Calculated properties

Formula  Symmetry  System  Theory  Result
Sc2HfN  Immm  -  r2SCAN meta-GGA  average volume per atom 18.1 A^3/atom
CdBeSi2N4  I-4  (100) surface  r2SCAN meta-GGA  surface formation energy 2.33 J/m^2
Mg24MnNi7O32  Pm-3m, no. 221  -  r2SCAN+U  maximum local magnetic moment 4.13 Bohr magnetons; J_s 0.06 T; energetic preference for ferromagnetism over the lowest-lying alternative ordering -135 meV per magnetic atom
Fe12GaSi3  R-3m  (11-20) surface  r2SCAN meta-GGA  work function 4.73 eV